Simulation summary

Calculations on WF6 adsorbed on bare Al(111) (coverage 0.91 per nm², intact) with r2SCAN+rVV10 (remark: partly dissociated, with a bond stretched by over 18%; at best metastable, as a reacted form is lower in r2SCAN+rVV10) yield a closest bonding distance of adsorbate W to surface Al of 2.75 angstrom, a closest bonding distance of adsorbate F to surface Al of 1.78 angstrom and a maximum adsorption-induced W–F bond length change of 0.495 angstrom.